Task: estimate the PBE result for trigonal C$_2$SiW in P3m1 (-1.2% equibiaxial strain in (10$\bar{1}$0)).
Answer: average volume per atom 11.5 Å^3/atom

Q: What does EAM (force field) give for hexagonal CoMg$_2$ in P6$_2$22 (remark: doubtful: it relaxed to a cell whose proportions differ from the given one's by over 8%)?
A: The average volume per atom is 19.1 Å^3/atom.